Simulation summary

- VCr2AlB4 [Pmmm], neutral O interstitial, 32-atom cell, from the pure elements: DFT-HSE06 (remark: doubtful: it includes the strain energy of another functional's geometry) energy of formation -1.58 eV
- rhombohedral As2In4NSb [#160], neutral In on the As site (In_As) (site 1 of 2), 32-atom cell, chemical potentials of the pure elements: DFT-PBEsol energy of formation 1.70 eV
- tetragonal Al2CuNi3 [#123], neutral vacant Ni site (Va_Ni) (next to 8 Al and 6 Ni), 24-atom cell, chemical potentials of the pure elements: SCAN+rVV10 energy of formation 1.70 eV
- rhombohedral CaNi2O8P2 [#148], neutral vacant Ca site (Va_Ca), 52-atom cell, chemical potentials of the pure elements: DFT-PBEsol (remark: doubtful) energy of formation 7.90 eV
- rhombohedral HgSe2Sn [#160], neutral Sn on the Hg site (Sn_Hg), 28-atom cell, chemical potentials of the pure elements: HSE06+D3(BJ) (remark: doubtful: it includes the strain energy of another functional's geometry) energy of formation -1.69 eV
- orthorhombic Co2Fe3Ni6Pt [#25], neutral Fe on the Pt site (Fe_Pt), 48-atom cell, chemical potentials of the pure elements: BEEF-vdW (remark: doubtful: it includes the strain energy of another functional's geometry) energy of formation 0.38 eV
- Sc3Pd12Sb [P4/mmm], neutral Sc vacancy (site 2 of 2), 32-atom cell, from the pure elements: vdW-DF3-opt2 (remark: doubtful: it includes the strain energy of another functional's geometry) energy of formation 5.24 eV
- trigonal As3Sc10Se3 [#157], neutral vacant Sc site (Va_Sc) (15-fold site), 48-atom cell, chemical potentials of the pure elements: DFT-HSE06 (remark: doubtful: it includes the strain energy of another functional's geometry) energy of formation 1.65 eV
- tetragonal Fe2NiV [#123], neutral H in an interstitial position (H_i), 32-atom cell, chemical potentials of the pure elements: DFT-r2SCAN (remark: doubtful) energy of formation 0.05 eV
- Mo3RuIrPt [Amm2], neutral Mo-on-Ir antisite (site 1 of 2), 36-atom cell, from the pure elements: MACE-MPA-0 (machine-learned potential) energy of formation 0.61 eV
- monoclinic MgSe4TeZn4 [#8], neutral Li in an interstitial position (Li_i), 30-atom cell, chemical potentials of the pure elements: DFT-r2SCAN energy of formation 0.84 eV
- tetragonal AlGe3La2Rh4 [#115], neutral vacant Al site (Va_Al), 40-atom cell, chemical potentials of the pure elements: DFT-r2SCAN energy of formation 1.66 eV
- monoclinic scandium sesquisulfide [#15], neutral vacant Sc site (Va_Sc) (site 2 of 2), Sc-rich case, periodic cell with 30 atoms: DFT-HSE06 (remark: doubtful: it includes the strain energy of another functional's geometry) energy of formation 9.80 eV
- tetragonal CN4Ti3V2 [#107], neutral vacant vanadium site (Va_V) (next to 6 N), 50-atom cell, chemical potentials of the pure elements: PET-MAD-S 1.6 (machine-learned potential) energy of formation 1.42 eV
- orthorhombic Ga6InP7 [#44], neutral P self-interstitial (P_i), 28-atom cell, chemical potentials of the pure elements: WC (remark: doubtful: it includes the strain energy of another functional's geometry) energy of formation 3.21 eV
- MgCd2Sn2Se5 [Cm], neutral Se vacancy (next to 3 Cd and 3 Mg), 30-atom cell, from the pure elements: rMS-RPBEl (remark: doubtful: it includes the strain energy of another functional's geometry) energy of formation 2.23 eV
- tetragonal AuNPtSr2 [#123], neutral vacant Au site (Va_Au), 30-atom cell, chemical potentials of the pure elements: DFT-r2SCAN energy of formation 1.26 eV
- tetragonal Ga4Ni3Y2Zn [#115], neutral Zn on the Ni site (Zn_Ni) (4-fold site), 30-atom cell, chemical potentials of the pure elements: DFT-HSE06 (remark: doubtful: it includes the strain energy of another functional's geometry) energy of formation -0.09 eV
- C [P6/mmm], neutral H interstitial, 72-atom cell, from the pure elements: SCAN (remark: doubtful: it includes the strain energy of another functional's geometry) energy of formation 2.77 eV
- trigonal Co2Hf3Zn3 [#157], neutral vacant Co site (Va_Co), 24-atom cell, chemical potentials of the pure elements: MACE-MPA-0 (machine-learned potential) energy of formation 1.10 eV
- rhombohedral Au2Ba6PPt [#146], neutral vacant Au site (Va_Au) (site 2 of 2), 40-atom cell, chemical potentials of the pure elements: MACE-MPA-0 (machine-learned potential) energy of formation 1.33 eV
- tetragonal Br2Ca3Cu2O4 [#139], neutral Ca self-interstitial (Ca_i), 33-atom cell, chemical potentials of the pure elements: DFT-r2SCAN (remark: doubtful: it includes the strain energy of another functional's geometry) energy of formation 0.03 eV
- tetragonal MgO8Ti4 [#119], neutral vacant O site (Va_O) (3-fold site), 26-atom cell, chemical potentials of the pure elements: vdW-DF2 (remark: doubtful: it includes the strain energy of another functional's geometry) energy of formation 5.95 eV
- rhombohedral ordered Sn0.0625Ge0.5625Si0.375 [#160], neutral vacant Ge site (Va_Ge) (site 7 of 9), 48-atom cell, chemical potentials of the pure elements: MACE-MPA-0 (machine-learned potential) energy of formation 2.01 eV